DFT results

| Compound | Symmetry | Theory | Second-order elastic constant C$_{44}$ [GPa] | Second-order elastic constant C$_{55}$ [GPa] | Second-order elastic constant C$_{66}$ [GPa] | Second-order elastic constant C$_{15}$ [GPa] | Second-order elastic constant C$_{25}$ [GPa] | Second-order elastic constant C$_{35}$ [GPa] |
|---|---|---|---|---|---|---|---|---|
| monoclinic GeRuSc$_{2}$Si | No. 12 | r2SCAN meta-GGA | 61.9 | 73.3 | 89.4 | -5.5 | 0.4 | 17.6 |